{"compound": "ZrTiSi4", "space_group": "C2/m", "method": "TPSS", "density of states within about 0.4 eV of the Fermi energy [states/eV per atom]": 0.307}
{"compound": "zinc-blende FeN", "method": "optB88-vdW", "remark": "without LO-TO splitting", "ω_max(Γ) [cm^-1]": 642}
{"compound": "GeSi5", "space_group": "P3m1", "method": "DFT-PBE", "isotropic shear modulus μ (Hill approximation) [GPa]": 60.69, "polycrystalline Young's modulus (Hill) [GPa]": 146.8, "elastic stiffness c11 [GPa]": 172.5, "elastic stiffness c12 [GPa]": 44.57, "elastic stiffness c13 [GPa]": 35.36}
{"compound": "Zr3NbN4 (zirconium niobium nitride)", "space_group": "I4/mmm, No. 139", "method": "MACE-MPA-0 (machine-learned potential)", "E_form [eV/atom]": -1.55}
{"compound": "K2TeBrF6", "space_group": "Fm-3m", "method": "SevenNet-0 (machine-learned potential)", "atomic volume [Å³/atom]": 23.7}
{"compound": "Th2SbN2", "space_group": "I4/mmm", "system": "-3% biaxial strain in the (001) plane, other dimensions held", "method": "DFT-r2SCAN", "frequency of the lowest Γ-point optical mode (negative values denote imaginary frequencies) [cm^-1]": 78.41}
{"compound": "intermetallic NbW2Mo2", "space_group": "Cm, No. 8", "system": "under biaxial strain of +3.6% in the (001) plane, other dimensions fixed", "method": "DFT-PBE", "density of states within about 0.2 eV of the Fermi energy [states/eV per atom]": 0.495, "strain energy [meV/atom]": 69.27, "mean in-plane stress (negative in compression) [GPa]": 17.63}
{"compound": "PtSe2", "space_group": "P-3m1", "system": "on the lattice of PtS2", "method": "vdW-DF-cx", "remark": "doubtful", "mean magnitude of the group velocity on the Fermi surface [10⁵ m/s]": 5.132}
{"compound": "NbOI2", "space_group": "C2", "method": "DFT (LDA)", "remark": "doubtful", "atomic volume [Å³/atom]": 25.8}
{"compound": "14H-SiC", "system": "uniaxial strain ε = +1.6% along [11-20]", "method": "Tersoff (force field)", "strain energy [meV/atom]": 3.982, "applied uniaxial stress (σ > 0 for tension) [GPa]": 7.871}
{"compound": "rutile (TiO2)", "system": "-1.5% equibiaxial strain in (001)", "method": "DFT-PBEsol", "frequency of the lowest Γ-point optical mode (negative values denote imaginary frequencies) [cm^-1]": 92.15}
{"compound": "FeCoB (iron cobalt boride)", "space_group": "Fmmm, No. 69", "method": "SCAN", "computed electronic band gap [eV]": 0.00}
{"compound": "SnO (tin oxide)", "space_group": "Fm-3m, No. 225", "method": "DFT-r2SCAN", "isotropic shear modulus μ (Hill approximation) [GPa]": 25.06, "polycrystalline Young's modulus (Hill) [GPa]": 69.72, "elastic stiffness c11 [GPa]": 138.3, "elastic stiffness c12 [GPa]": 86.97, "elastic stiffness c13 [GPa]": 94.70, "elastic stiffness c33 [GPa]": 130.2}
{"compound": "hematite (Fe2O3)", "system": "+1.5% equibiaxial strain in (0001)", "method": "DFT-r2SCAN", "strain energy [meV/atom]": 5.108, "mean in-plane stress (negative in compression) [GPa]": 5.654}
{"compound": "Mn2NiCuSb2", "space_group": "R3m", "method": "DFT-PBE", "atomic volume [Å³/atom]": 18.1}
{"compound": "intermetallic TiTaFe6", "space_group": "P6_3/mmc, No. 194", "method": "DFT-PBE", "length of lattice vector a [angstrom]": 5.163, "lattice parameter c [angstrom]": 8.796}
{"compound": "ScSbSe2Te", "system": "sheet", "method": "HSEsol", "remark": "doubtful", "valence band maximum below the vacuum level [eV]": 6.44}
{"compound": "Cd2HgSeTe2", "space_group": "P3m1, No. 156", "method": "DFT-PBE", "remark": "doubtful", "elastic stiffness c44 [GPa]": 11.77, "Hill-averaged Poisson ratio": 0.348, "speed of sound (longitudinal, polycrystalline) [km s⁻¹]": 2.980, "v_t (polycrystal) [km s⁻¹]": 1.439, "Debye temperature Θ_D from the average sound velocity [K]": 148.6}
{"compound": "GaAlN2 (gallium aluminum nitride)", "space_group": "P3m1, No. 156", "system": "under biaxial strain of +2% in the (0001) plane, other dimensions fixed", "method": "GLLB-SC", "conduction-band effective mass [m_e]": 0.24}
{"compound": "Ag2CuNbO4 (silver copper niobium oxide)", "space_group": "P-6m2, No. 187", "system": "same cell size and shape as Na2CuNbO4", "method": "AM05", "computed electronic band gap [eV]": 0.00}
{"compound": "Y6ScAlN8 (yttrium scandium aluminum nitride)", "space_group": "P2/m, No. 10", "system": "uniaxial strain ε = +0.5% along [100]", "method": "DFT-PBEsol", "length of lattice vector a [angstrom]": 5.844, "b [angstrom]": 3.335, "lattice parameter c [angstrom]": 11.02, "mass density [g/cc]": 5.628, "avg. NN distance r_NN [angstrom]": 2.337, "minimum distance from Sc to its nearest neighbors [angstrom]": 2.276}
{"compound": "SiGe", "space_group": "P6_3/mmc, No. 194", "method": "PET-OMAD-S (machine-learned potential)", "E_form [eV/atom]": 0.27}
{"compound": "orthorhombic NiGe", "space_group": "Pnma", "system": "-3% biaxial strain in the (010) plane", "method": "DFT-PBE", "remark": "doubtful", "strain energy [meV/atom]": 11.78}
{"compound": "PdSbI", "space_group": "Pca2_1, No. 29", "system": "-1.5% equibiaxial strain in (001)", "method": "rev-vdW-DF2", "atomic volume [Å³/atom]": 26.7}
{"compound": "HgGaSn2O6 (mercury gallium tin oxide)", "space_group": "R3, No. 146", "method": "DFT-PBEsol", "mass density [g/cc]": 8.079, "avg. NN distance r_NN [angstrom]": 2.075, "length of lattice vector a [angstrom]": 5.517, "lattice parameter c [angstrom]": 14.12, "average nearest-neighbor distance at the 3-coordinate Hg site [angstrom]": 2.256}
{"compound": "Au8O3S", "space_group": "P-42m, No. 111", "system": "-1.6% equibiaxial strain in (001)", "method": "PW91", "conduction-band effective mass [m_e]": 0.60}
{"compound": "YFeGe2O7", "space_group": "C2/m, No. 12", "method": "PBE+U", "maximum spin magnetic moment on a single atom [Bohr magnetons]": 4.330}
{"compound": "Ir2Cu", "space_group": "I4/mcm", "system": "-2% biaxial strain in the (001) plane", "method": "DFT-PBEsol", "atomic volume [Å³/atom]": 13.2}
{"compound": "InAlO3", "space_group": "R32", "system": "+1% biaxial strain in the (10-10) plane", "method": "rSCAN", "computed electronic band gap [eV]": 3.16}
{"compound": "Zn5Se2Te3", "space_group": "I-4m2, No. 119", "method": "LAK", "E_form [eV/atom]": -0.71}
{"compound": "β-Mg2P2O7", "space_group": "C2/m, No. 12", "method": "DFT-PBEsol", "conduction-band effective mass [m_e]": 0.46}
{"compound": "LuTaO4 (lutetium tantalum oxide)", "space_group": "Cmmm, No. 65", "system": "same cell size and shape as ScTaO4", "method": "DFT-PBEsol", "avg. NN distance r_NN [angstrom]": 1.978, "average nearest-neighbor distance at the 6-coordinate Lu site [angstrom]": 2.120}